Simulation summary

At the r²SCAN ΔSCF on HSE06 geometries level, an O atom (bonded to 3 Al at 1.77 to 1.83 Å; 1.9 Å from the defect's centre; 3.2 Å into the amorphous Al2O3 from the interface) at an O vacancy (charge +2; 4.2 Å into the amorphous Al2O3 from the interface) in a stack of amorphous ZrO2/amorphous Al2O3 heterostructure (remark: atoms' shifts narrowly missed their lab check; one small model of the interface; includes a wider rearrangement of the stack; includes this model's interface dipole) shows an O 1s core-level shift with respect to the mean binding energy in the interior of a-ZrO2 without the defect of 1.47 eV.
According to PBEsol ΔSCF on r²SCAN+rVV10 geometries, a surface O atom (bonded to 3 La, and to Si of the adsorbate; 0.4 Å above the adsorbate-free surface's top heavy atom) beside reacted SiMe3Cl (split into C3H9Si (on O) and Cl (on La)) on adsorbate-free hexagonal La2O3(0001) (coverage 0.83 per nm²) (remark: its lab check passed, but had no case like this; the substrate's O line converged slowly; other products may be lower; a little less sure, as it converged slowly) has a ΔE_B(O 1s) relative to the substrate line of 1.88 eV.